{"compound": "ordered W0.4Mo0.6Se2", "space_group": "Cm, monoclinic", "method": "r2SCAN+D3(BJ)", "mean atomic volume [Å^3/atom]": 20.5}
{"compound": "MgSnP", "space_group": "P4/nmm", "method": "r²SCAN", "mean atomic volume [Å^3/atom]": 26.4}
{"compound": "Y2CI2", "space_group": "R-3m, rhombohedral", "method": "LDA", "mean atomic volume [Å^3/atom]": 25.5}
{"compound": "RuRhCoAl", "space_group": "P3m1", "method": "GGA-PBEsol", "mean atomic volume [Å^3/atom]": 12.9}
{"compound": "Ba3SrAu4Sn2", "space_group": "C2", "method": "GGA-PBEsol", "mean atomic volume [Å^3/atom]": 28.7}
{"compound": "Ti5VIr6", "space_group": "Immm", "method": "r²SCAN", "mean atomic volume [Å^3/atom]": 14.7}
{"compound": "AlZn4", "space_group": "R-3m, rhombohedral", "method": "MACE-MPA-0 (machine-learned potential)", "mean atomic volume [Å^3/atom]": 15.5}
{"compound": "Ta2FeInO8", "space_group": "Cm, monoclinic", "method": "MACE-MPA-0 (machine-learned potential)", "mean atomic volume [Å^3/atom]": 14.0}
{"compound": "Tl2Na3Br5", "space_group": "C2/m, monoclinic", "method": "PET-MAD-S 1.6 (machine-learned potential)", "mean atomic volume [Å^3/atom]": 31.3}
{"compound": "VCu3Se2S2", "space_group": "Cmm2, orthorhombic", "method": "MACE-MPA-0+D3(BJ) (machine-learned potential)", "mean atomic volume [Å^3/atom]": 19.7}
{"compound": "Sn2PbCaTeS3", "space_group": "C2/m, monoclinic", "method": "r²SCAN", "mean atomic volume [Å^3/atom]": 27.4}
{"compound": "Os2Ba6N6O", "space_group": "R-3, rhombohedral", "method": "HSE", "remark": "doubtful: the cells may be in different spin or electronic states, so their differences needn't come from the stated change", "mean atomic volume [Å^3/atom]": 21.7}
{"compound": "CdSn8", "space_group": "I4/mmm", "method": "SevenNet-0 (machine-learned potential)", "remark": "doubtful: it relaxed to a cell whose proportions differ from the given one's by over 8%", "mean atomic volume [Å^3/atom]": 27.6}
{"compound": "CsHSe", "space_group": "R3m, rhombohedral", "method": "GGA-PBEsol", "mean atomic volume [Å^3/atom]": 32.4}
{"compound": "CoZrHfSi2", "space_group": "I-4m2, tetragonal", "method": "GGA-PBEsol", "mean atomic volume [Å^3/atom]": 16.2}
{"compound": "Ag2ZnY3", "space_group": "P-3m1, trigonal", "method": "GGA-PBEsol", "mean atomic volume [Å^3/atom]": 22.6}